r²SCAN predicts that Ta₃Nb₄ in I4/mmm has an avg. Bader charge (Ta) of -0.11 e and an avg. Bader charge (Nb) of 0.08 e.